First-principles data

At the DFT-HSE06 level, Ga3AlNAs3 [#25] shows a calculated band gap of 0.00 eV. At the DFT-PBEsol level, magnesium mercury telluride (MgHgTe2) [#122] shows a bulk modulus B_0 of 39 GPa. At the DFT-r2SCAN level, Sn2PbP2Se6 [P-3] shows an electron effective mass of 0.33 m_e. At the DFT-r2SCAN level, lanthanum zirconium titanium oxide (La2ZrTiO7) [#74] shows a unit-cell edge length a of 7.508 Å, a b of 7.514 Å and a c of 10.63 Å.